{"compound": "Cl-terminated Si(100)-(2×1), one Cl per dimer atom", "system": "etch step Cl2(g) → Cl (held as an anion, near the surface but with no covalent bond to it) + Cl (on the site's own Si and its neighbour Si), with the surface's Si-Si (the named bond) parted (the first reaction of Cl2 near the Si-Si dimer bond of (*Ge)2(*SiCl)SiCl; Ge in place of two of the site's Si neighbours), surface unit cell of 1.18 nm²", "method": "transition-state theory on r2SCAN+rVV10", "remark": "this method missed its lab check on barriers; another bond may react more easily", "log10 of the gas-surface reaction rate per open site in s⁻¹ at 1 Torr and 25 °C, gas phase as the initial state": -6.0, "log10 of the gas-surface reaction rate per open site in s⁻¹ at 1 Torr and 250 °C, gas phase as the initial state": -2.4, "log10 of the gas-surface reaction rate per open site in s⁻¹ at 1 Torr and 600 °C, gas phase as the initial state": -0.3, "log10(k/s⁻¹) from the adsorbed state at 25 °C": 0.9, "log10(k/s⁻¹) from the adsorbed state at 250 °C": 5.5}